Li3Pb (space group #225) | r2SCAN meta-GGA | electron–phonon mass-enhancement parameter λ 0.49 | Σλ_ν/λ for the three lowest phonon branches (ν = 1–3) 58 % | superconducting transition temperature 0.65 K | T_c (anisotropic) 0.70 K | McMillan T_c 0.91 K | Allen–Dynes T_c 0.93 K
T′-Nd2CuO4 (space group #139), 300 K | r2SCAN meta-GGA | κ_L along a 8.7 W/(m K) | lattice contribution to the b-axis thermal conductivity 8.7 W/(m K) | κ_lat (c axis) 4.4 W/(m K)